{"compound": "Ta at the coincidence interface of Rh(111) with Ta-terminated WC-type TaN(0001)", "system": "1 solute per 1.00 nm², 16:13 surface unit cell match, twist angle 13.9°, TaN strain 1.5% and 1.5%", "method": "RPBE", "remark": "not checked against measurements; an idealized interface, with no sites tried inside the TaN", "min E_seg vs. substitutional solute in bulk Rh (E_seg < 0: segregation favored) [eV]": 0.16}
{"compound": "Pd segregated at the Σ5 (210)[001] symmetric tilt grain boundary in fcc Rh", "system": "replacing the least crowded rhodium atom, one solute atom for every 0.81 nm²", "method": "r2SCAN meta-GGA", "remark": "this method missed its lab check", "segregation energy ΔE_seg from a bulk Rh substitutional site (negative if bound) [eV]": -0.42}
{"compound": "In at the Rh/β-Si3N4 coincidence phase boundary, (111) plane of Rh against (0001) plane of β-Si3N4", "system": "1 solute per 1.56 nm², 25:3 surface unit cell match, twist angle 30°, Si3N4 strain 2% and 2%", "method": "RPBE", "remark": "not checked against measurements; an idealized interface, with no sites tried inside the Si3N4", "min E_seg vs. substitutional solute in bulk Rh (E_seg < 0: segregation favored) [eV]": -0.71}